Computed values

Zn2CdTe3 (100) (Cmc21), 13.1 Å film by LDA => E_vac − E_CBM 4.0 eV
ZnHgS2 (010) (Cm), 7.9 Å film by r2SCAN => E_vac − E_CBM 4.4 eV
KLiO (Cmce), (001) surface, 12.8 Å film by HISS => E_vac − E_CBM 1.5 eV
ThNI, Br substituting for I in a sheet, 25% Br by TASK => E_vac − E_CBM 2.4 eV
AlGaN2 (100) (Pca21), 13.6 Å film by LDA => E_vac − E_CBM 3.7 eV
Bi2OSF2 (110) (Pmc21), 3.4 Å film by r2SCAN => E_vac − E_CBM 4.0 eV
RhClI2, two-dimensional structure by N12 => E_vac − E_CBM 4.3 eV
Ra2GeO4 (001) (I4/mmm), 20.0 Å film by r2SCAN => E_vac − E_CBM 0.6 eV
Cd3MgSSe3 (010) (Cm), 4.2 Å film by HSEsol => E_vac − E_CBM 3.4 eV
Ge2STe (P21/m), (110) surface, 13.1 Å film by r2SCAN => E_vac − E_CBM 4.1 eV
NbRb2O3F, film, in (100) orientation,, about 10 Å thick, with Cs for the outermost Rb by HSEsol => E_vac − E_CBM 2.8 eV
TeSe2 (C2), two-dimensional structure, 2 layers by HSE06+D3 => E_vac − E_CBM 3.5 eV
ScInS2, (11-20) film, about 7 Å thick (on the ordered crystal's own axes), with O for the outermost S by HSE06 => E_vac − E_CBM 2.9 eV
Pb2STe (11-20) (R3m), 8.5 Å film by HSE06 => E_vac − E_CBM 3.2 eV
Sr3NBi (11-20) (P63/mmc), 7.2 Å film by r2SCAN => E_vac − E_CBM 2.4 eV
WZrMn2O8 (010) (Cmmm), 10.5 Å film by r2SCAN (remark: not the ground state) => E_vac − E_CBM 5.7 eV
ScTaO4 (scandium tantalate) (P2/m), two-dimensional structure, 2 layers by r2SCAN+D3(BJ) => E_vac − E_CBM 4.3 eV
InGa5Te4S2 (Cm), sheet, 2 layers by r2SCAN+D3(BJ) (remark: doubtful) => E_vac − E_CBM 3.9 eV
Zn6Se5Te (10-10) (P31m), 18.1 Å film by PBEsol+D3 => E_vac − E_CBM 4.1 eV
InScN2 (010) (Pmc21), 18.3 Å film by r2SCAN => E_vac − E_CBM 3.8 eV
SnZrO4 (110) (C2/c), 9.2 Å film by LDA => E_vac − E_CBM 3.8 eV
VSe2H, two-dimensional structure by PBEsol => E_vac − E_CBM 4.3 eV
ScRbCs2F6 (110) (Fm-3m), 9.9 Å film by HSE06 => E_vac − E_CBM 1.5 eV
BiSb3S2Te4 (Pm), two-dimensional structure, 2 layers by LDA (remark: doubtful) => E_vac − E_CBM 4.5 eV